Calculated properties

Al1 O4 Sc1 Zn1 (R3m)
functional: r2SCAN, of the electrons alone, at long wavelengths
refractive index (RI): 1.938
optical birefringence: 0.056

Al1 F6 Ga2 Na1 (Fm-3m)
functional: r2SCAN, of the electrons alone, at long wavelengths
refractive index (RI): 1.730
optical birefringence: 0.000

Cl4 Li2 Mg1 (Pc)
functional: r2SCAN, of the electrons alone, at long wavelengths
refractive index (RI): 1.534
optical birefringence: 0.012

Sc2 Se4 Zn1 (Pnma)
functional: r2SCAN, of the electrons alone, at long wavelengths
refractive index (RI): 2.838
optical birefringence: 0.002

MgBe4S5 (C2)
functional: r2SCAN, of the electrons alone
refractive index (RI): 2.171
optical birefringence: 0.009

ordered Cs0.2Li0.8Br0.2Cl0.8 (Amm2)
functional: r2SCAN, of the electrons alone, at long wavelengths
refractive index (RI): 1.595
optical birefringence: 0.012

RbBr3 (Pnma)
functional: r2SCAN, of the electrons alone, at long wavelengths
refractive index (RI): 1.849
optical birefringence: 0.450

B2O3-I
functional: r2SCAN, of the electrons alone, at long wavelengths
refractive index (RI): 1.641
optical birefringence: 0.017
observed: refractive index 1.648 (hexagonal, at 589 nm), size of the birefringence 0.033 (hexagonal)

O4 P1 Sc1 (Cmcm)
functional: r2SCAN, of the electrons alone, at long wavelengths
refractive index (RI): 1.794
optical birefringence: 0.084

orthorhombic KSCN
functional: r2SCAN, of the electrons alone, at long wavelengths
refractive index (RI): 1.661
optical birefringence: 0.219
observed: refractive index 1.66 (at 589 nm)

AcTaSiO6 (P312)
functional: r2SCAN, of the electrons alone, at long wavelengths
refractive index (RI): 1.932
optical birefringence: 0.077

O4 S3 Sm4 (Amm2)
functional: r2SCAN, of the electrons alone, at long wavelengths
refractive index (RI): 2.340
optical birefringence: 0.478